crystal, space group, case, theory, remark, result
h-BN, P63/mmc, "Mg on B's site next to N on B's site, at the measured lattice, charge +2, C1 symmetry, atom: the defect's N, with 3 N as neighbours", GGA-PBEsol, -, "single-atom (Einstein) wavenumber (stiffest axis, with all other atoms held) 1186 cm-1"
amorphous GaZnO_x (Ga/Zn = 1/1), -, "O atom (bonded to 2 Ga and 1 Zn; 3.24 Å from the defect) at an O vacancy (charge +2; the missing O was bonded to 2 Ga and 2 Zn; nearest metals Ga at 1.9 Å, Zn at 2.2 Å, Zn at 2.3 Å, Ga at 3.3 Å and Zn at 3.6 Å)", r²SCAN, such values missed their lab check; a learned potential made the glass; includes a lasting rearrangement of the glass, quadrupole coupling C_Q of ¹⁷O 5.42 MHz; field-gradient asymmetry η 0.59
anatase TiO2, I41/amd, "vanadium (V, which isn't a vacancy) on Ti's site, charge -1, spin 1, about C2v symmetry, nucleus: Ti with 6 O at 1.88 to 1.99 Å, 3.75 Å from the atom with the most spin, mean of 2 alike", DD-PBE0 on HSE06 geometries, not checked against measurements, quadrupole coupling eQVzz/h of ⁴⁷Ti -9.60 MHz
ordered Ga₀.₈₇₅Al₀.₁₂₅As, "F4̄3m, cubic", "Sb_Ga defect, chemically ordered alloy, 4a site, 4 As neighbors, mean bond length 2.46 Å", HSE, -, zero phonon line (hole capture at charge +1) 0.85 eV; relaxation energy (hole capture at charge +1) 0.20 eV; mean phonon energy (hole capture at charge +1) 23 meV; lower bound on the Huang Rhys factor (hole capture at charge +1) 8.9; classical barrier to nonradiative capture (hole capture at charge +1) 0.51 eV; emission peak if radiative (hole capture at charge +1) 0.64 eV